Computed values

- Mn2AlZn (P4/mmm): SOGGA (remark: doubtful: it includes the strain energy of another functional's geometry) formation energy referenced to the P4/mmm phases of MnAl and MnZn -19.05 meV atom⁻¹